1. α-cristobalite SiO₂(101) surface with 4.9 single silanol groups/nm², reaction O-GeMe3* + H → O-GeMe2* + CH4 (ligand's removal by a hydrogen atom; following O-H* + GeMe4 → O-GeMe3* + CH4; the grafted Ge is bonded to one O of the surface), calculated in a cell of 1.63 square nanometers: r2SCAN+rVV10 highest occupied level of the slab (after the step, with any gaseous product gone, relative to vacuum) -5.33 eV, lowest unoccupied level of the slab (after the step, with any gaseous product gone, relative to vacuum) -3.37 eV, change in the cell's outward dipole (after the step, with any gaseous product gone, from the surface before the step) -0.08 e Å